Computed values

With DFT (PBEsol), we obtain for ZnGaSnBi3 [Imm2] (on the lattice of ZnGaSnSb3) a theoretical band gap of 0.00 eV.